Calculated properties

compound & symmetry & method & result & observed \\
\hline
elpasolite Cs2KFeF6 & - & r2SCAN+U & density 4.26 g/cm³; energy above competing phases -45 meV/atom & - \\
ferrous sulfide & P4_2/mmc & DFT (r2SCAN) & formation energy -0.47 eV/atom & FeS (phase not stated): formation enthalpy = -95.06 kJ/mol, or -0.4926 eV/atom (298 K) \\